Calculated properties

| Compound | Space group | Case | Functional | Remark | Result |
|---|---|---|---|---|---|
| tetragonal K₂ZnO₂ | I4/mmm | - | r2SCAN meta-GGA | doubtful | orientationally averaged effective hole mass (harmonic average) 2.598 mₑ |
| orthorhombic ordered Ta₁.₅Nb₀.₅Ni | Fmm2 | - | DFT (PBEsol) | - | density of states within about 0.4 eV of the Fermi energy 0.947 states/eV per atom; Hill shear modulus 83.35 GPa; E_Hill 222.8 GPa; Γ-point frequency of the computational cell's topmost phonon branch 339.7 cm^-1; excess enthalpy over a mechanical mixture of I4/mcm Ta₂Ni and I4/mcm Nb₂Ni 0.570 meV per atom; Poisson's ratio from the Hill-averaged bulk and shear moduli 0.337 |
| orthorhombic NbTa₂Ge₂Si₄ | C222 | - | PBEsol+DMFT | - | max. long-lived d moment (PM state) 0.104 μB; largest equal-time local magnetic moment of any d shell 1.714 μB; effective mass enhancement 1.024 |
| monoclinic MgSbO₂F | P2₁/m | - | r2SCAN+rVV10+SOC | - | mean atomic volume 13.1 Å^3/atom |
| Sc3Sb2Se | Immm | -2.4% uniaxial strain along [100] | HSE06 hybrid DFT | - | density of states within about 0.2 eV of the Fermi energy 0.291 states/eV per atom; E_strain 4.384 meV per atom; uniaxial stress (+ tensile, − compressive) -2.473 GPa |
| rhombohedral NaYIn₂Br₆ | R3 | - | r2SCAN meta-GGA | - | a 7.884 Å; c-axis lattice parameter 19.28 Å; density ρ 3.940 g/cm^3; ⟨dNN⟩ 2.909 Å; minimum first-shell coordination distance d_min of Br 2.782 Å; longest Br–neighbour distance in the first coordination sphere 3.409 Å |
| orthorhombic Ba₂ScAsS₃O₃ | Fmm2 | - | SevenNet-0 (machine-learned potential) | - | ΔEf -1.81 eV atom⁻¹ |
| tetragonal CsKRb₂Mg₄P₄ | I4mm | - | PET-OMat-S (machine-learned potential) | - | mean atomic volume 27.7 Å^3/atom |